| crystal | method | remark | valence offset (film less substrate) [eV] | conduction offset (film less substrate) [eV] |
|---|---|---|---|---|
| P63/mmc Na3As(10-11) on Fm-3m RbI(100) | r2SCAN+rVV10 with HSE06 band edges | - | 3.02 | -0.869 |
| MgGeN2 (010) grown on SeO2 (100) | r2SCAN+rVV10 with HSE06 band edges | - | 1.97 | 1.12 |
| Xe (111) grown on monoclinic HfZrO4 (001) [ferroelectric hafnia (100)] | r2SCAN+rVV10 with HSE06 band edges | - | 0.294 | 1.54 |
| Bi2Se3 (0001) grown on Te2O5 (001) | r2SCAN+rVV10 with HSE06 band edges | - | 2.33 | -0.782 |
| PbSe (100) grown on Ga4GeO8 (001), fit 3 | r2SCAN+rVV10 with HSE06 band edges | - | 3.69 | -0.252 |
| P-4m2 Ga2AsP(100) [zincblende (110)] on Fm-3m K2Se(111), fit 3 | r2SCAN+rVV10 with HSE06 band edges | - | -0.533 | -1.73 |
| AlPO4 (10-10) grown on BiTaO4 (010) | r2SCAN+rVV10 with HSE06 band edges | - | -6.75 | -3.13 |
| LuVO4 (110) grown on BaS (100) | r2SCAN+rVV10 with HSE06 band edges | - | -2.67 | -1.32 |
| P-3m1 MgO2H2(0001) on P63/mmc WS2(0001) | r2SCAN+rVV10 with HSE06 band edges | - | -0.507 | 4.53 |
| NaCl (100) grown on Rb3AuO (100) | r2SCAN+rVV10 with HSE06 band edges | - | -3.53 | 2.18 |
| CuSbS2 (001) grown on BaSnO3 (100) | r2SCAN+rVV10 with HSE06 band edges | - | 2.13 | 1.19 |
| Nd2S3 (101) grown on Bi2O2Se (103) | r2SCAN+rVV10 with HSE06 band edges | 4f levels left out | 0.662 | 1.14 |
| Sr2TiO4 (001) grown on BaZnOS (010) | r2SCAN+rVV10 with HSE06 band edges | - | 0.789 | 0.946 |
| hexagonal GaN (10-10) grown on RuAs2 (010) | r2SCAN+rVV10 with HSE06 band edges | - | -0.780 | 1.42 |
| Cu3NbSe4 (110) grown on RbTbSe2 (10-11) | r2SCAN+rVV10 with HSE06 band edges | 4f levels left out | 0.118 | -0.272 |
| F-43m BAs(111)B on Fm-3m HgF2(111) | r2SCAN+rVV10 with HSE06 band edges | - | 2.06 | 1.33 |
| CaF2 (110) grown on GdTaO4 (010), fit 2 | r2SCAN+rVV10 with HSE06 band edges | 4f levels left out | -1.54 | 2.35 |
| AuI (001) grown on BaSnO3 (100) | r2SCAN+rVV10 with HSE06 band edges | - | 1.13 | 0.646 |
| P21/c ZnAs2(100) on Fdd2 Sr3P4(010) | r2SCAN+rVV10 with HSE06 band edges | - | 0.265 | -0.356 |
| Cu3TaTe4 (100) grown on monoclinic Ga2O3 (100) | r2SCAN+rVV10 with HSE06 band edges | - | 3.15 | 0.614 |
| cubic CuI (100) grown on BaZnOS (010) | r2SCAN+rVV10 with HSE06 band edges | - | 1.79 | 0.964 |
| P-3m1 MgAl2C2(0001) on R-3m Al4C3(0001) | r2SCAN+rVV10 with HSE06 band edges | - | 0.837 | 1.22 |
| Ba2TiSi2O8 (100) grown on SrSe (100) | r2SCAN+rVV10 with HSE06 band edges | - | -3.38 | -0.459 |
| P21/c La2SiO5(010) on Fm-3m SrSe(100) | r2SCAN+rVV10 with HSE06 band edges | - | -2.42 | 0.887 |